DFT results

Calculations on C12H8Cl2N2O2Os (space group Pc, monoclinic) with r2SCAN+rVV10 yield a minimum H–C interatomic distance of 1.08 Å, a minimum C–O interatomic distance of 1.15 Å, a minimum N–C interatomic distance of 1.34 Å, a minimum Os–C interatomic distance of 1.86 Å and a minimum Os–Cl interatomic distance of 2.41 Å.
With r2SCAN+rVV10, we obtain for C10H11BrO (space group P21) a minimum H–O interatomic distance of 0.98 Å, a minimum C–H interatomic distance of 1.08 Å, a smallest carbon–carbon separation d_min of 1.39 Å and a minimum C–Br interatomic distance of 1.99 Å.
Calculations on Mn2FeAs (space group F-43m) with DFT (r2SCAN) yield a minimum Fe–As interatomic distance of 2.56 Å, a minimum Mn–Fe interatomic distance of 2.56 Å and a smallest manganese–manganese separation d_min of 2.56 Å.
Calculations on Rh3VMg2 (space group P4/mmm, tetragonal) with DFT (r2SCAN) yield a minimum V–Rh interatomic distance of 2.58 Å and a minimum Mg–Rh interatomic distance of 2.63 Å.
With DFT (r2SCAN), we obtain for Sc4NiCu3 (space group P4/mmm) a minimum Sc–Ni interatomic distance of 2.74 Å and a minimum Sc–Cu interatomic distance of 2.79 Å.
With r2SCAN+rVV10, we obtain for ZrS2I2 (space group P-1) a smallest sulfur–sulfur separation d_min of 2.06 Å, a minimum Zr–S interatomic distance of 2.59 Å and a minimum Zr–I interatomic distance of 2.94 Å.
Calculations on PoBr (space group C2/m, monoclinic) with r2SCAN+rVV10 yield a minimum Po–Br interatomic distance of 2.69 Å.
Calculations on ZnPd4Zr5 (space group P4/mmm, tetragonal) with DFT (r2SCAN) yield a minimum Zr–Pd interatomic distance of 2.86 Å and a minimum Zr–Zn interatomic distance of 2.89 Å.
Calculations on AgTl3Rb2Br6 (space group C2/m, monoclinic) with r2SCAN+rVV10 yield a minimum Ag–Br interatomic distance of 2.87 Å, a minimum Tl–Br interatomic distance of 3.21 Å and a minimum Rb–Br interatomic distance of 3.34 Å.
Calculations on NpAcK2O6 (space group P21/c, monoclinic) with DFT (r2SCAN) yield a minimum Np–O interatomic distance of 2.02 Å, a minimum Ac–O interatomic distance of 2.47 Å and a minimum K–O interatomic distance of 2.78 Å.
Calculations on Bi2MoSbO8 (space group Cmmm) with r2SCAN+U yield a minimum Mo–O interatomic distance of 1.84 Å, a minimum Sb–O interatomic distance of 2.01 Å and a minimum Bi–O interatomic distance of 2.25 Å.
With DFT (r2SCAN), we obtain for Zn2Au2CuZr (space group P-3m1, trigonal) a minimum Au–Zn interatomic distance of 2.56 Å, a minimum Cu–Zn interatomic distance of 2.77 Å and a minimum Zr–Au interatomic distance of 2.91 Å.